Calculated properties

RPBE-D3//r²SCAN+rVV10 predicts that SiMe3Cl adsorbed on fluorinated anatase TiO2(001), with 4.7 terminal F per nm² (coverage 0.78 per nm², reacted: split into SiC3H9 (on F) and Cl (on Ti), 1 Si-Cl bond opened) (remark: not checked against measurements; the real surface's reconstruction is left out; other products may be lower) has a reactive adsorption energy from the gas (negative if exothermic) of -0.65 eV.
HSE06-D3//r²SCAN+rVV10 predicts that Si₂Cl₆ adsorbed on the clean AlN(10-10) surface (coverage 1.08 per nm², reacted: split into Si2Cl4 (on Al and N) and 2 × Cl (on Al), 2 Si-Cl bonds opened) (remark: not checked against measurements; other products may be lower) has a reactive adsorption energy from the gas (negative if exothermic) of -7.06 eV.
ωB97M-V//r²SCAN+rVV10 predicts that F₂/β-Si₃N₄(0001) (clean surface) (coverage 0.67 per nm², reacted: split into 2 × F (on Si), 1 F-F bond opened) (remark: not checked against measurements; its spin isn't that in which it was relaxed; the surface is metastable, as it has a lower form) has a reactive adsorption energy from the gas (negative if exothermic) of -8.41 eV.
RPBE-D3//r²SCAN+rVV10 gives benzotriazole adsorbed on bare monoclinic HfO2(-111) (coverage 0.76 per nm², reacted: split into C6H4N3 (on Hf) and H (on O), 1 N-H bond opened) (remark: other products may be lower) a reactive adsorption energy from the gas (negative if exothermic) of -2.05 eV.
r²SCAN+rVV10 predicts that GaMe3 adsorbed on GaN(0001), with H on three in four of the top Ga atoms (coverage 0.95 per nm², reacted: split into GaC2H6 (on H) and CH3 (on Ga), 1 Ga-C bond opened) (remark: not checked against measurements; the slab has an unscreened polarization field; other products may be lower) has a reactive adsorption energy from the gas (negative if exothermic) of -2.03 eV.